Within HSEsol, a bromine dopant on a selenium site (BrSe) in a sheet of nickel diselenide (5.56% Br-doped) is found to have an electron affinity of 5.16 eV.
Within r²SCAN, a tin dopant on an antimony site (SnSb) in Zn₂Si₂As₃Sb (space group C2, no. 5) (1 in every 4 substituted) is found to have a theoretical widest DOS gap near the Fermi level EF of 0.717 eV and a theoretical E_LUMO − E_HOMO of 0.000 eV.
Within r²SCAN, a gallium dopant on an aluminum site (GaAl) (site 4 of 6) in Al₁₂Co₇ (space group P1̄, no. 2) (1 in every 24 substituted) is found to have a DOS within ~0.4 eV of EF of 0.549 states/eV per atom.
A bismuth dopant on a platinum site (BiPt) in Cu₃Pt (space group Pm3̄m, no. 221) (1 in every 8 substituted) was studied in r2SCAN+SOC, where its DOS within ~0.4 eV of EF equals 0.318 states/eV per atom.
Within SOGGA, CrB-type manganese monoboride (100) (7.3 Å slab) is found to have a net magnetization of 1.09 μ_B/atom.
Au₆Zr₂Sc (100) (space group C2/m, no. 12) (6.5 Å slab) was studied in r2SCAN+SOC (remark: doubtful: it includes the strain energy of another functional's geometry), where its specific surface energy equals 1.91 J m-2.
A neutral vacant tellurium site (VTe) (next to 3 In) in a sheet of InSbSeTe₂ (cell size N_atoms = 35) was studied in EV93 (remark: doubtful), where its valence band maximum below the vacuum level equals 4.09 eV.
Within BEEF-vdW, chromium gallium carbide (space group R3m, no. 160) (remark: doubtful: it includes the strain energy of another functional's geometry) is found to have a heat of formation of -0.11 eV atom⁻¹.